Simulation summary

With r2SCAN+rVV10, we obtain for the reaction Ru(dmbd)(CO)3 → Ru(dmbd)(CO)2* + CO (Ru(dmbd)(CO)3 = tricarbonyl(2,3-dimethylbutadiene)ruthenium) on clean amorphous HfO2 (in-plane cell area 1.19 nm²) (remark: one patch of a glass that a learned potential made) a length of the new Ru-O bond in the product of 2.15 Å.